- decomposition of adsorbed cyclo[C(CCH)CCHCHCHCH] to adsorbed cyclo[C(C)CCHCHCHCH] and adsorbed CH on Ru(10-15): harmonic transition-state theory on rev-vdW-DF2 (remark: this method missed its lab check on barriers) log10 of the rate constant of the forward reaction in s⁻¹ at 200 °C 3.0, log10 of the rate constant of the forward reaction in s⁻¹ at 300 °C 4.8, log10 of the rate constant of the forward reaction in s⁻¹ at 400 °C 6.1, log10 of the reverse rate coefficient in s⁻¹ per surface site at 300 °C, for unit coverages of the reacting species 1.5
- amorphous SiO2, one Kr atom: PBE0-D3(BJ) on r2SCAN+rVV10 geometries (remark: not checked against measurements; a learned potential made the glass) median permeation barrier over 5 cells (highest point on the lowest-barrier path through the glass, relative to the free gas) 1.62 eV, activation energy for diffusion, from the most stable site to the top of the easiest path through the glass (median of 5 cells) 1.88 eV
- aqueous SiF-CH2 at a corner of the cage Si4(CH2)6, whose other corners bear H, prior to attack on the bond marked by the dash: B3LYP-D4/C-PCM interatomic distance r(Si-C) for the bond to the departing group 1.858 Å
- Ru_4 on hydroxylated α-Al2O3(0001) (15.3 bridging OH nm⁻²), no reaction with the surface: r2SCAN+rVV10 (remark: this method missed its lab check; its magnetic state differs between methods; the flat form isn't level) energy of the heaped or upright form less the flat-lying form -0.29 eV
- the gas-phase dissociative electron attachment e⁻ + Rh(CO)2(NO) → Rh(CO)(NO)⁻ + CO: PBE0-D3(BJ)//ωB97X-D3(BJ) (remark: not checked against measurements) 0 K thermochemical threshold energy 0.01 eV
- gaseous XeF4, name: xenon tetrafluoride: ωB97X-D3(BJ) zero-point vibrational energy (ZPVE) 0.209 eV, harmonic frequency of the softest vibrational mode 150 cm^-1, highest harmonic frequency ω_max 605 cm^-1
- Si-I, C_Si, N_defect = 1E+20 cm-3, zero defect charge: HSE06 (partly with r2SCAN force constants) + T-matrix and Boltzmann transport (remark: the same calculation in r2SCAN missed its lab check) lattice thermal conductivity κ_L at 300 K for a boundary mean free path of 20 nm 14.3 W/mK, lattice thermal conductivity κ_L at 300 K for a boundary mean free path of 100 nm 30.7 W/mK, lattice thermal conductivity κ_L at 300 K for a boundary mean free path of 1000 nm 60.3 W/mK
- w-AlN, vanadium atom occupying an aluminum lattice site, direction-averaged, q = +2, n_def = 1e20 cm⁻³, carrier-phonon scattering not included: r2SCAN + T-matrix and Boltzmann transport (remark: this method missed its lab check on dopants that give free carriers; the defect's scattering is probably a little low) relative reduction in κ_ph (300 K) 38 %, increase in thermal resistivity at 300 K 1.8 m K/kW
- an isolated pair of neutral Kr and Cs atoms, lowest electronic state found, relative to the separate atoms: scalar-relativistic r2SCAN (remark: not checked against measurements) interaction energy at a separation of 2.2 Å 6.162 eV, interaction energy at a separation of 2.4 Å 3.320 eV, interaction energy at a separation of 2.6 Å 1.759 eV, interaction energy at a separation of 2.8 Å 0.915 eV, interaction energy at a separation of 3 Å 0.469 eV, interaction energy at a separation of 3.25 Å 0.201 eV
- orthorhombic YPd in Cmcm, No. 63: PBEsol (remark: not checked against measurements) (ħω_p,a)² 22.4 eV², squared Drude plasma frequency (ħω_p)² along b 13.1 eV², ħ²ω_p² (Drude, E ∥ c) 31.3 eV²
- cubic InP in F-43m, No. 216, one-dimensional strain normal to (111), laterally clamped: RPBE true stress at 1.2% tensile strain 1.25 GPa, true stress at 3% tensile strain 3.02 GPa, true stress at 6% tensile strain 5.56 GPa, true stress at 9% tensile strain 7.53 GPa, true stress at 12% tensile strain 8.75 GPa, true stress at 14.2% tensile strain 9.02 GPa
- 4H-SiC, (N_C + N_i) complex, 4H polytype, charge 0, on the C site with 4 Si at 1.88 to 1.90 Å, atom: C with 4 Si at 1.90 to 1.92 Å, 3.1 Å from the defect: r2SCAN C Bader charge q (ground state) -2.71 e, C Bader charge variation ΔQ with respect to the perfect lattice 0.02 e